Calculated properties

formula & system & theory & remark & result \\
\hline
(101)-oriented alpha-cristobalite SiO₂ with 4.9 Q3 Si-OH surface sites per nm² & band of the bend of OH bonded to B (mixed with the B-O stretch of OH bonded to B; the lower in wavenumber of 2 such; one mode per cell) at the reacting site before the step B-O-H* + HfCl4 → B-O-HfCl3* + HCl (earlier: BCl3 binds at O-H and loses Cl as HCl, then H2O replaces the grafted group's Cl with OH, releasing HCl (twice)), computational cell 1.6 nm² in area & DFT-PBEsol & not checked against measurements & infrared intensity (per cell, field normal to the surface) 11 km/mol \\
H-terminated Si(100)-(2×1) (one H per dimer atom) & band of the C-C stretch of CH3 bonded to C (mixed with the wag of CH2 bonded to C and Si; one mode per cell) at the reacting site after the step Si-H* + Si(nPr)(OMe)3 → Si-Si(nPr)(OMe)2* + MeOH, computational cell 1.2 nm² in area & r²SCAN+rVV10 & not checked against measurements; the product may have lower forms & infrared intensity (per cell, field normal to the surface) 0.0 km/mol \\
amorphous InGaZnO₄ surface with 6.9 OH groups per nm² & band of the Si-O stretch of O bonded to Ga and Si (one mode per cell) at the reacting site after the step O-SiH2(NEt2)* + H2O → O-SiH2(OH)* + HNEt2 (earlier: SiH2(NEt2)2 binds at O-H and loses NEt2 as HNEt2), computational cell 1.2 nm² in area & DFT-PBEsol & not checked against measurements; one small patch, and a learned potential made the glass; the product may have lower forms; rough, from few k-points & infrared intensity (per cell, summed over both in-plane directions) 410 km/mol \\
β-Si₃N₄(0001) surface terminated with 6.0 NH₂ and 6.0 NH per nm² & band of the Si-N stretch of NH2 bonded to Si (mixed with the rock of CH3 bonded to Si; one mode per cell) at the reacting site after the step N-H* + SiMe3Cl → N-SiMe3* + HCl, computational cell 1.5 nm² in area & rev-vdW-DF2 & not checked against measurements; the product may have lower forms & infrared intensity (per cell, field normal to the surface) 0.9 km/mol \\